Formula & Space group & Functional & Result \\
\hline
In2AlGaP2Sb2 & Pm & PET-OMat-S (machine-learned potential) & shear modulus (Hill average) 27.58 GPa; Young's modulus (Hill average) 70.18 GPa; highest zone-centre vibration of the computed cell 344.1 cm⁻¹; energy of mixing from InGaPSb and InAlPSb in the Pm structure 0.572 meV/atom; Poisson's ratio (Hill average) 0.272; Vickers hardness (empirical estimate) 4.165 GPa \\
CsScCdCl6 & P312 & PET-MAD-S 1.6 (machine-learned potential) & shear modulus (Hill average) 7.52 GPa; Young's modulus (Hill average) 19.77 GPa; elastic constant C11 31.75 GPa; elastic constant C12 14.74 GPa; elastic constant C13 12.44 GPa; elastic constant C33 21.62 GPa \\